First-principles data

Compound	Space group	System	Theory	Result
orthorhombic BaSrCaFeO₅	No. 44	pressure: 2 GPa	PBEsol	maximum first-shell bond length around barium 2.872 angstrom; ΔV/V0 -1.615 %
orthorhombic BaS₃	No. 41	uniaxial [010] strain of -1.2%	r2SCAN	maximum first-shell bond length around barium 3.599 angstrom; ⟨ε⊥⟩ 0.618 %
orthorhombic Ba₂ScO₃	No. 71	uniaxial [001] strain of -0.75%	r2SCAN	maximum first-shell bond length around barium 2.849 angstrom; ⟨ε⊥⟩ 0.233 %
orthorhombic BaVN₃	No. 63	pressure: 8 GPa	r2SCAN	maximum first-shell bond length around barium 2.994 angstrom; ΔV/V0 -6.992 %
orthorhombic Ba₂SrO₃	No. 71	uniaxial [010] strain of -1.5%	r2SCAN	maximum first-shell bond length around barium 2.844 angstrom; ⟨ε⊥⟩ 0.396 %
Ba4Y3LuO10	Cm	-1% biaxial strain in the (010) plane	r2SCAN	maximum first-shell bond length around barium 2.940 angstrom; ε⊥ (normal to the (010) plane) 0.974 %
orthorhombic BaCu₃O₄	No. 65	-	r2SCAN	maximum first-shell bond length around barium 2.809 angstrom
orthorhombic BaSrAl₄S₄Se₄	No. 21	-	r2SCAN	maximum first-shell bond length around barium 3.348 angstrom
monoclinic BaHBrCl	No. 6	biaxially strained by -0.5% in the (001) plane	r2SCAN	maximum first-shell bond length around barium 4.125 angstrom
Ba5P4	Cmce	+3% biaxial strain in the (001) plane	r2SCAN	maximum first-shell bond length around barium 4.071 angstrom; ε⊥ (normal to the (001) plane) -1.710 %
monoclinic ordered Ba₀.₂Ca₀.₈Te	No. 12	biaxially strained by -1.5% in the (001) plane	PBEsol	maximum first-shell bond length around barium 3.352 angstrom; ε⊥ (normal to the (001) plane) 1.032 %
BaSr5SSe3Te2	Cm	-0.8% uniaxial strain along [100]	HSE06	maximum first-shell bond length around barium 3.337 angstrom; ⟨ε⊥⟩ 0.143 %
Ba4ZnCd	Cmmm	-4.5% biaxial strain in the (001) plane	r2SCAN	maximum first-shell bond length around barium 4.183 angstrom; ε⊥ (normal to the (001) plane) 2.406 %
monoclinic Ba₂Cu₂STeSe	No. 8	biaxially strained by +2% in the (001) plane	HSE06	maximum first-shell bond length around barium 3.067 angstrom; ε⊥ (normal to the (001) plane) -2.150 %
triclinic Ba₃As₂P₄N₈O₆	No. 2	uniaxial [001] strain of -2.4%	r2SCAN	maximum first-shell bond length around barium 3.135 angstrom; ⟨ε⊥⟩ 0.671 %